First-principles data

| Crystal | Case | Method | Remark | Average initial-state chemical shift in O 1s binding energy for the 6 atoms coordinated to 2 In and 2 Zn, with respect to the mean over all oxygen atoms [eV] | Average initial-state chemical shift in O 1s binding energy for the 7 atoms coordinated to 1 In and 2 Ga, with respect to the mean over all oxygen atoms [eV] | Initial-state ⟨ΔEB⟩ for O 1s (18 sites coordinated by 1 In, 1 Ga and 1 Zn, relative to ⟨EB⟩ of all O sites) [eV] | Initial-state ⟨ΔEB⟩ for O 1s (6 sites coordinated by 1 In, 1 Ga and 2 Zn, relative to ⟨EB⟩ of all O sites) [eV] | Average initial-state chemical shift in O 1s binding energy for the 3 atoms coordinated to 1 In and 2 Zn, with respect to the mean over all oxygen atoms [eV] |
|---|---|---|---|---|---|---|---|---|
| InGaZnO4 (amorphous, low density, 4.75 g/cm³) | 96 O atoms, melt-quench model no. 7, without defects | DFT-r2SCAN | not checked against measurements; a learned potential made the glass | 0.25 | 0.07 | -0.10 | 0.14 | -0.44 |